rMS-RPBEl run on LuRu2 [Fd-3m] finished: volume = 17.0 Å³ per atom